First-principles data

Within r2SCAN on HSE06 geometries, Ge on Al's site in α-Al2O3 (R-3c) (charge 0, spin 1/2, about C3 symmetry, nucleus: Al with 6 O at 1.84 to 1.99 Å, 3.46 Å from the atom with the most spin, mean of 3 alike) (remark: this charge is never the stable one) is found to have a ²⁷Al quadrupolar coupling constant of -3.07 MHz and a spin-up minus spin-down electron count in the atom's Voronoi cell of 0.002 electrons.